Relaxed structures from a DFT study of one impact of a neutral 25 eV Ar atom on initially bare W(110), after adding 7.1 Cl per nm²; incident along the normal, aimed at a point 0.1 Å from the highest atom, on a line that passes 0.08 Å from Cl 1.9 Å above the top and 1.30 Å from W 0.1 Å below the top

They can include metastable forms, forms that only their symmetry keeps from distorting, and reference structures, such as a clean host or a free molecule. Many lattices were held, and may come from another functional. Learned potentials proposed many of the starting structures, and made any amorphous part.

A slab after an impact (18 Cl and 180 W atoms), relaxed in r2SCAN with the first 36 atoms held:
198
Lattice="-5.719 12.1319 0 -15.2508 -12.1319 0 0 0 24.9" pbc="T T F"
W -13.344 -8.762 2
W -15.727 -7.414 2
W -10.485 -7.414 2
W -12.868 -6.066 2
W -7.625 -6.066 2
W -15.251 -4.718 2
W -10.008 -4.718 2
W -17.634 -3.37 2
W -12.391 -3.37 2
W -7.149 -3.37 2
W -14.774 -2.022 2
W -9.532 -2.022 2
W -4.289 -2.022 2
W -17.157 -0.674 2
W -11.915 -0.674 2
W -6.672 -0.674 2
W -1.43 -0.674 2
W -19.54 0.674 2
W -14.298 0.674 2
W -9.055 0.674 2
W -3.813 0.674 2
W -16.681 2.022 2
W -11.438 2.022 2
W -6.196 2.022 2
W -0.953 2.022 2
W -13.821 3.37 2
W -8.579 3.37 2
W -3.336 3.37 2
W -10.961 4.718 2
W -5.719 4.718 2
W -8.102 6.066 2
W -2.86 6.066 2
W -10.485 7.414 2
W -5.243 7.414 2
W -7.625 8.762 2
W -4.766 10.11 2
W -11.917 -8.087 4.15
W -13.821 -4.041 4.15
W -8.103 -1.347 4.148
W -15.73 0.003 4.15
W -12.869 1.347 4.149
W -10.011 2.698 4.148
W -11.916 6.744 4.15
W -14.78 -9.437 4.154
W -14.297 -6.742 4.168
W -9.056 -6.74 4.152
W -16.682 -5.388 4.154
W -11.438 -5.397 4.164
W -8.579 -4.048 4.163
W -16.201 -2.698 4.165
W -10.962 -2.697 4.152
W -5.72 -2.695 4.164
W -13.343 -1.352 4.166
W -18.588 -1.345 4.153
W -2.856 -1.349 4.166
W -10.483 -0.003 4.163
W -5.24 0.002 4.153
W -18.109 1.348 4.166
W -7.624 1.348 4.167
W -2.385 1.348 4.155
W -15.248 2.693 4.163
W -4.763 2.696 4.164
W -12.389 4.042 4.165
W -7.15 4.046 4.154
W -1.906 4.042 4.165
W -9.53 5.391 4.165
W -4.29 5.391 4.155
W -6.669 6.738 4.164
W -9.057 8.09 4.154
W -3.811 8.086 4.164
W -6.197 9.436 4.152
W -5.718 12.131 4.168
W -13.339 -8.771 6.41
W -15.729 -7.416 6.395
W -10.484 -7.413 6.412
W -12.868 -6.065 6.384
W -7.623 -6.065 6.417
W -15.247 -4.721 6.411
W -10.012 -4.716 6.385
W -17.637 -3.373 6.399
W -12.39 -3.37 6.416
W -7.149 -3.373 6.386
W -20.012 -2.026 6.41
W -14.774 -2.021 6.385
W -9.53 -2.02 6.415
W -4.286 -2.023 6.398
W -17.151 -0.682 6.409
W -11.914 -0.67 6.387
W -6.665 -0.682 6.408
W -1.433 -0.67 6.397
W -19.543 0.671 6.397
W -14.299 0.673 6.415
W -9.057 0.674 6.381
W -3.809 0.671 6.413
W -16.679 2.019 6.392
W -11.435 2.021 6.412
W -6.195 2.021 6.394
W -0.951 2.019 6.416
W -13.827 3.375 6.38
W -8.576 3.37 6.41
W -3.337 3.367 6.405
W -10.965 4.719 6.384
W -5.712 4.711 6.41
W -8.1 6.066 6.398
W -2.855 6.06 6.411
W -10.479 7.406 6.406
W -5.246 7.417 6.398
W -7.622 8.758 6.409
W -14.762 -9.447 8.639
W -11.913 -8.085 8.621
W -9.06 -6.753 8.617
W -14.297 -6.746 8.625
W -16.675 -5.403 8.638
W -13.813 -4.043 8.625
W -8.571 -4.035 8.64
W -16.205 -2.699 8.641
W -10.952 -2.711 8.624
W -5.71 -2.727 8.638
W -18.588 -1.359 8.633
W -13.342 -1.361 8.643
W -8.105 -1.355 8.621
W -15.716 -0.013 8.647
W -5.249 -0.019 8.634
W -18.087 1.321 8.642
W -12.859 1.343 8.608
W -7.623 1.344 8.624
W -15.256 2.7 8.643
W -10.015 2.69 8.618
W -12.378 4.035 8.64
W -7.15 4.034 8.635
W -9.526 5.396 8.644
W -11.91 6.726 8.643
W -9.044 8.077 8.631
W -3.805 8.069 8.65
W -6.2 9.445 8.627
W -17.149 -8.099 8.653
W -11.445 -5.395 8.651
W -2.861 -1.354 8.653
W -20.963 -0.008 8.651
W -10.474 0.006 8.651
W -2.369 1.316 8.673
W -4.762 2.68 8.653
W -4.288 5.383 8.652
W -6.659 6.721 8.653
W -9.974 -4.718 10.717
W -11.908 -0.716 10.704
W -13.819 3.341 10.719
W -13.315 -8.857 10.77
W -15.725 -7.4 10.792
W -7.667 -6.051 10.836
W -12.877 -6.034 10.801
W -15.223 -4.815 10.782
W -17.597 -3.346 10.798
W -7.145 -3.316 10.781
W -19.953 -2.084 10.787
W -14.748 -2.039 10.797
W -4.295 -2.005 10.789
W -6.62 -0.763 10.769
W -19.545 0.69 10.788
W -14.28 0.716 10.849
W -9.072 0.716 10.794
W -6.212 2.032 10.784
W -16.717 2.065 10.781
W -8.525 3.284 10.789
W -3.351 3.403 10.786
W -10.952 4.684 10.788
W -8.142 6.054 10.799
W -5.278 7.499 10.798
W -7.625 8.674 10.784
W -16.143 -10.218 10.864
W -10.516 -7.412 10.924
W -18.051 -6.161 10.877
W -12.417 -3.365 10.927
W -9.516 -2.003 10.919
W -17.083 -0.766 10.901
W -3.762 0.569 10.863
W -11.447 2.042 10.928
W -5.674 4.615 10.874
W -10.475 7.301 10.91
W -1.404 -0.74 10.976
Cl -14.949 -8.666 12.749
Cl -18.954 -0.735 12.72
Cl -5.697 0.629 12.734
Cl -16.009 0.733 12.742
Cl -2.703 2.048 12.707
Cl -4.621 6.1 12.72
Cl -9.286 8.762 12.721
Cl -6.579 -4.699 12.755
Cl -16.863 -4.635 12.753
Cl -10.54 -3.543 12.775
Cl -12.468 0.499 12.753
Cl -14.395 4.56 12.759
Cl -7.603 4.668 12.752
Cl -9.1 -0.485 12.94
Cl -11.916 -6.72 12.95
Cl -13.805 -2.672 12.976
Cl -11.1 3.557 12.967
Cl -1.329 -0.887 13.302
